Calculated properties

formula; symmetry; system; method; remark; substitutional energy [eV]
Y₄SeS₂; R-3m, No. 166; point defect Br_{S}, 1-in-8 replacement; BEEF-vdW; doubtful: it includes the strain energy of another functional's geometry; 2.28
Y₂GeO₅; C2/c, No. 15; point defect Si_{O} (site 5 of 5), 1-in-20 replacement; BEEF-vdW; doubtful: it includes the strain energy of another functional's geometry; 7.35
wolframite-type InVO4; P2/c; Er substituting for In, 1 in 4; DFT (PBEsol); -; -4.81
In₂AsSb; P4/nmm, No. 129; point defect S_{As}, 1-in-8 replacement; PET-MAD-S 1.6 (machine-learned potential); -; -0.51
PdNi4Cu3; P2/c; Zn substituting for Cu (site 1 of 2), 1 in 12; DFT (r2SCAN); -; -0.60
MoW₃S₅Te₃; Pm, No. 6; point defect As_{S} (site 4 of 5), 1-in-10 replacement; MACE-MPA-0+D3(BJ) (machine-learned potential); -; 1.42
Co₆Ta₂B; Fm-3m, No. 225; point defect C_{B}, 1-in-4 replacement; DFT (PBEsol); -; 0.52
CrWCN; P3m1; O substituting for N, 1 in 9; rMS-RPBEl; doubtful: it includes the strain energy of another functional's geometry; -1.00